With r2SCAN, we obtain for a CoGa contact on zinc oxide (0001) an interfacial energy σ of 1.16 J/m².

Calculations on a titanium diboride contact on N-terminated diamond(001) with r2SCAN yield an interfacial energy σ of 2.31 J/m².